Calculated properties

LAK on r2SCAN geometries run on amorphous In-Ga-Zn-O (In:Ga:Zn = 3:2:1), Ga atom (bonded to 5 O at 1.87 to 2.12 Å), melt-quench model no. 1, without defects (remark: such values missed their lab check; a learned potential made the glass) finished: nuclear quadrupole coupling constant C_Q of ⁷¹Ga = -14.8 MHz
r2SCAN with semicore states run on amorphous In-Ga-Zn-O (In:Ga:Zn = 1:3:2), Ga atom (bonded to 5 O at 1.88 to 2.04 Å), melt-quench model no. 7, without defects (remark: such values missed their lab check; a learned potential made the glass) finished: nuclear quadrupole coupling constant C_Q of ⁷¹Ga = -19.9 MHz